According to PET-OMat-S (machine-learned potential), Fe$_{7}$Si$_{4}$ in P$\bar{6}$m2, No. 187 has a lowest optical-branch frequency at the BZ center (negative for an imaginary mode) of -90.15 1/cm.

According to MACE-MPA-0 (machine-learned potential), ZrTi$_{3}$Mo$_{4}$Si$_{8}$ in C2, No. 5 (remark: doubtful: it relaxed to a cell whose proportions differ from the given one's by over 8%) has a lowest optical-branch frequency at the BZ center (negative for an imaginary mode) of -70.56 1/cm.

According to MEAM (force field), omega-titanium (under biaxial strain of +1% in the (10$\bar{1}$0) plane) has a lowest optical-branch frequency at the BZ center (negative for an imaginary mode) of 90.60 1/cm.

According to CHGNet 0.3.0 (machine-learned potential), Na$_{3}$Fe$_{3}$NiO$_{8}$ in R$\bar{3}$m, No. 166 has a lowest optical-branch frequency at the BZ center (negative for an imaginary mode) of 66.86 1/cm.

According to PBE, defect chalcopyrite zinc indium selenide (under biaxial strain of -1% in the (001) plane) has a lowest optical-branch frequency at the BZ center (negative for an imaginary mode) of 64.88 1/cm.

According to EAM (force field), 4H-Ag in P63/mmc has a lowest optical-branch frequency at the BZ center (negative for an imaginary mode) of 49.71 1/cm.

According to PET-OMAD-S (machine-learned potential), Ta3MoS6 in R3 has a lowest optical-branch frequency at the BZ center (negative for an imaginary mode) of 106.6 1/cm.

At the PET-MAD-S 1.6 (machine-learned potential) level, Mg3PAs in Cmme shows a lowest optical-branch frequency at the BZ center (negative for an imaginary mode) of -28.59 1/cm.